Simulation summary

| compound | space group | system | functional | calculated energy gap [eV] | measured |
|---|---|---|---|---|---|
| K4Ta3NbO12 | Im-3m | +2% biaxial strain in the (111) plane, other dimensions held | HSE | 3.15 | - |
| In2Cu2BiSb | P-4m2 | - | sX-LDA | 0.00 | - |
| Ba2SrCdTe4 | Cmmm | - | GGA-PBEsol | 0.54 | - |
| orthorhombic La<sub>2</sub>Fe<sub>4</sub>AsPN<sub>2</sub> | Amm2 | spin polarization neglected | HSE | 0.00 | - |
| monoclinic Pt<sub>3</sub>PdGe<sub>4</sub> | Pm | - | HSE | 0.00 | - |
| tetragonal ordered Pb<sub>3</sub>MgTe<sub>0.5</sub>S<sub>0.5</sub>Se<sub>3</sub> | I4mm | - | HSE | 0.61 | - |
| tetragonal Nb<sub>2</sub>CoCu | I4/mmm | +3% [110] uniaxial strain, lateral dimensions fixed | HSE | 0.00 | - |
| orthorhombic Cs<sub>2</sub>K<sub>2</sub>ZrSe<sub>4</sub> | C222 | - | r²SCAN | 2.88 | - |
| cubic Pb<sub>2</sub>CrWO<sub>6</sub> | Fm-3m | -1.6% axial strain in the [110] direction | HSE | 0.00 | - |
| triclinic KHSO<sub>3</sub> | P-1 | with the lattice vectors of KHSeO<sub>3</sub> | r²SCAN | 5.33 | - |
| gamma-TeO<sub>2</sub> | - | [010]–[100] shear strain: +2.25% | HSE | 4.22 | unstrained TeO2 (P41212): optical gap 3.5 eV |
| D022 NbAl<sub>3</sub> | I4/mmm | - | HSE | 0.00 | NbAl3 (tI8 (Al3Ti type), I4/mmm): band gap 0 eV (a metal, no gap) |